| Formula | Space group | System | Functional | Remark | Result |
|---|---|---|---|---|---|
| HfSb2 | Pnnm | (010) surface, 11.2 Å film | HSE06 | doubtful: it includes the strain energy of another functional's geometry | surface energy 0.95 J/m² |
| Ga₂PBi | I-42d | (110) facet, 10.4-Å-thick slab | MGGAC | - | ionization energy 5.12 eV |
| Ba₆Ni₅O₁₅ | R32 | selenium-for-nickel substitution (site 2 of 3), substitution level 1/5 | PBEsol | - | substitution energy 0.43 eV |
| Ag₅Al | P4/mmm | neutral silver-on-aluminum antisite, in the silver-rich limit, using a cell of 24 atoms | AM05 | doubtful: it includes the strain energy of another functional's geometry | formation energy -0.10 eV |
| K₂AlF₆ | P-3m1 | (10-10) facet, 9.7-Å-thick slab | HSE06 | - | work function 8.51 eV |
| distrontium cuprate | Immm | aluminum-for-copper substitution, substitution level 1/5 | HSE06 | doubtful: the average over energy may be far from the value at the Fermi level itself, and can even change the other way | density of states within about 0.4 eV of the Fermi level 0.097 states/eV per atom |
| Rb₂ZnAsH | P2₁/m | (100) facet, 13.4-Å-thick slab | r2SCAN | - | electron affinity 0.59 eV |
| RuIrCo₃ | - | (010)-oriented slab, film thickness ~7 Å, plane indexed on the ordered lattice, Rh replacing the outermost Co atoms | PBEsol | - | density of states within about 0.2 eV of the Fermi level 1.525 states/eV per atom; spin polarisation near the Fermi level -0.58 %; largest spin moment on one atom 1.068 μB |